DFT results

formula  system  theory  remark  result
O-covered Ru(10-10) (1.1 O atoms per nm² on the terrace)  etch step *RuO2 + *O → RuO3(g) (the Ru is an adatom, and takes O from the terrace), 0.92 nm² cell  r²SCAN+rVV10  its electronic state is in doubt; r2SCAN+rVV10's magnetism here may be an artefact; the saddle may be that of another motion  Bader charge of the reacting O atom at the transition state -0.85 e
4H-SiC(0001), with one OH on each top Si atom  reaction O-H* + TiCl4 → O-TiCl3* + HCl (first ligand exchange), 0.98 nm² cell  r²SCAN+rVV10  on the hexagonally stacked one of this polytype's two terraces; charges from the smooth valence density  Bader charge of the reacting O atom at the transition state -1.46 e; Bader charge of the reacting H atom at the transition state 0.60 e; Bader charge of the reacting Ti atom at the transition state 2.15 e; Bader charge of the reacting Cl atom at the transition state -0.63 e
hydroxylated α-cristobalite SiO2(101) (single silanols, 4.9 OH/nm²)  reaction Y-O-H* + Sn(NMe2)4 → Y-O-Sn(NMe2)3* + HNMe2 (next cycle's ligand exchange; following O-H* + YCp3 → O-Y(C5H5)2* + CpH and then O-Y(C5H5)2* + H2O → O-Y(C5H5)(OH)* + CpH and then O-Y(C5H5)(OH)* + H2O → O-Y(OH)2* + CpH; the grafted Y is bonded to three O and one OH of the surface), 1.63 nm² cell  r²SCAN+rVV10  a surface group had already gained or lost an atom, unlike in the equation; the starting fragment isn't quite the equation's; charges from the smooth valence density  Bader charge of the reacting O atom at the transition state -1.31 e; Bader charge of the reacting H atom at the transition state 0.57 e; Bader charge of the reacting Sn atom at the transition state 2.12 e; Bader charge of the reacting N atom at the transition state -1.24 e
bare amorphous Al2O3  ligand transfer O* + COCl2 → O-COCl* + Cl*, which hands Cl to a top Al atom (originally bonded to 3 O), 1.11 nm² cell  r²SCAN+rVV10  one patch of a glass that a learned potential made; the saddle covers only a later part of the step  Bader charge of the reacting O atom at the transition state -1.43 e; Bader charge of the reacting Al atom at the transition state 2.57 e; Bader charge of the reacting C atom at the transition state 1.70 e; Bader charge of the reacting Cl atom at the transition state -0.59 e
hydroxyl-covered (0001) face of hexagonal La2O3 with an areal density of 10.0 OH nm⁻²  reaction OH* + N2H4 → NHNH2* + H2O (surface group's replacement), 1.20 nm² cell  r²SCAN+rVV10  the saddle may be that of another motion  Bader charge of the reacting O atom at the transition state -1.27 e; Bader charge of the reacting N atom at the transition state -0.87 e; Bader charge of the reacting H atom at the transition state 0.58 e